First-principles data

With DFT (r2SCAN), we obtain for barium monoferrite (BaFe2S4) (I4/m) a volume per atom of 23 Å3/atom.